Computed values

Compound & Symmetry & System & Theory & Result & expt. \\
\hline
Ca$_5$Sn$_2$ & Cccm & - & r2SCAN meta-GGA & density 3.19 g/cm³; energy above competing phases 50 meV/atom; cohesive energy 3.03 eV/atom; states at Fermi level 0.17 per eV per atom & - \\
V3Si2O8 & Cmce & - & r2SCAN+U+rVV10 & density 4.30 g/cm³; energy above competing phases 15 meV/atom & - \\
BaGaPt & P2$_1$3 & - & r2SCAN meta-GGA & density 8.24 g/cm³; energy above competing phases -94 meV/atom; cohesive energy 4.43 eV/atom; states at Fermi level 0.63 per eV per atom & - \\
Al2WO6 & P-31m & - & r2SCAN meta-GGA & density 6.62 g/cm³; energy above competing phases 35 meV/atom; cohesive energy 6.41 eV/atom & - \\
MoPt2-type Pt$_2$V & Immm & - & r2SCAN meta-GGA & density 16.78 g/cm³; energy above competing phases -40 meV/atom; cohesive energy 5.96 eV/atom; states at Fermi level 0.55 per eV per atom & - \\
MgO$_9$Sr$_3$Ta$_2$ & P-3m1 & - & r2SCAN+rVV10 & density 6.90 g/cm³; energy above competing phases 11 meV/atom; cohesive energy 6.70 eV/atom & - \\
Fe$_9$Nb$_2$Tb & R-3m & - & r2SCAN meta-GGA & density 8.37 g/cm³; energy above competing phases 4 meV/atom; states at Fermi level 0.59 per eV per atom & - \\
10H-CSi & P3m1 & - & r2SCAN meta-GGA & density 3.22 g/cm³; energy above competing phases -299 meV/atom; cohesive energy 6.44 eV/atom & CSi (phase not stated): density 3.18 g/cm³ (ceramic, sintered), cohesive energy 6.34 eV per atom (bulk 3D crystal) \\
Hf4C3Sb & P63/mmc & - & r2SCAN+rVV10 & density 12.30 g/cm³; energy above competing phases 4 meV/atom; cohesive energy 7.58 eV/atom; states at Fermi level 0.22 per eV per atom & - \\
Gd$_5$O$_{12}$Y$_3$ & I2$_1$2$_1$2$_1$ & - & r2SCAN meta-GGA & density 6.69 g/cm³; energy above competing phases 0 meV/atom; cohesive energy 7.11 eV/atom & - \\
V5GaC2 & P63/mmc & - & r2SCAN+rVV10 & density 6.25 g/cm³; energy above competing phases 83 meV/atom; cohesive energy 5.85 eV/atom; states at Fermi level 0.70 per eV per atom & - \\
AlSe$_3$Y & Pm & - & r2SCAN meta-GGA & density 4.12 g/cm³; energy above competing phases 16 meV/atom; cohesive energy 4.65 eV/atom & - \\
post-perovskite IrNaO$_3$ & - & - & r2SCAN meta-GGA & density 7.84 g/cm³; energy above competing phases -7 meV/atom; cohesive energy 4.53 eV/atom; states at Fermi level 0.47 per eV per atom & - \\
BeGa$_2$O$_4$ & P2$_1$/m & - & r2SCAN meta-GGA & density 4.49 g/cm³; energy above competing phases 55 meV/atom; cohesive energy 5.26 eV/atom & - \\
Hf2ZrN & Cmmm & no spin & r2SCAN meta-GGA & density 10.87 g/cm³; cohesive energy 6.84 eV/atom; states at Fermi level 0.396 per eV per atom & - \\
shandite-type Rh$_3$S$_2$Sn$_2$ & - & ISPIN = 1 & r2SCAN+rVV10 & density 8.26 g/cm³; cohesive energy 4.94 eV/atom; states at Fermi level 0.755 per eV per atom & Rh3S2Sn2 (trigonal, R-3m): density 8.243 g/cm³ (X-ray density) \\
ordered Hg$_{0.8}$Cd$_{0.2}$Se & I-4m2 & - & r2SCAN+rVV10 & density 7.53 g/cm³; energy above competing phases 22 meV/atom; cohesive energy 2.11 eV/atom & - \\
α-quartz BeF2 & P3121 & - & r2SCAN+U & density 2.40 g/cm³; energy above competing phases -2038 meV/atom & BeF2 (amorphous): density 1.986 g/cm³ (298 K) \\
yavapaiite-type GeO$_8$P$_2$Sr & C2/m & - & r2SCAN meta-GGA & density 3.97 g/cm³; energy above competing phases -23 meV/atom; cohesive energy 5.46 eV/atom & - \\
BaSr2Au2 & R-3 & - & r2SCAN meta-GGA & density 6.74 g/cm³; energy above competing phases 25 meV/atom; cohesive energy 3.15 eV/atom; states at Fermi level 0.66 per eV per atom & - \\
Mn$_2$ORa$_2$Sb$_2$ & P6$_3$/mmc & - & r2SCAN+rVV10 & density 6.78 g/cm³; energy above competing phases -21 meV/atom; cohesive energy 3.97 eV/atom & - \\
ordered PtSe$_{0.25}$S$_{0.75}$ & P-4m2 & - & r2SCAN+rVV10 & density 10.36 g/cm³; energy above competing phases 22 meV/atom; cohesive energy 5.01 eV/atom & - \\
ScTi & Pbcm & - & r2SCAN meta-GGA & density 3.59 g/cm³; energy above competing phases 46 meV/atom; cohesive energy 4.31 eV/atom; states at Fermi level 0.27 per eV per atom & - \\
quadruple perovskite Cu$_3$O$_{12}$Sn$_4$Sr & - & - & r2SCAN+U & density 6.88 g/cm³; energy above competing phases 10 meV/atom & - \\